Calculations on Al(N(CH3)3)* → Al* + N(CH3)3* on Al/Sc-terminated Al3Sc(111) with r2SCAN+rVV10//rev-vdW-DF2 (remark: the same calculation in rev-vdW-DF2 missed its lab check) yield an energy barrier for the surface reaction from the adsorbed initial state of 0.83 eV.

With RPBE//rev-vdW-DF2, we obtain for the reaction P2* → 2 P* on Si-terminated C54-TiSi2(111) an energy barrier for the surface reaction from the adsorbed initial state of 0.39 eV.

Calculations on the reaction Ni(CH2CHCH2)(Cp)* → Ni(CH2CHCH2)* + (Cp)* on Ni/Si-terminated NiSi(111) precovered with 2.6 Si per nm² (1.16 nm² cell) with optB88-vdW//rev-vdW-DF2 (remark: the same calculation in rev-vdW-DF2 missed its lab check on clean surfaces' barriers; DFT didn't follow the whole path) yield an energy barrier for the surface reaction from the adsorbed initial state of 0.67 eV and an energy of the activated complex relative to the reactant in the gas phase of -1.13 eV.

With RPBE//rev-vdW-DF2, we obtain for the decomposition of surface-bound MoOCl to surface-bound MoCl and oxygen adatom on Mo(321) an energy barrier for the surface reaction from the adsorbed initial state of 0.55 eV.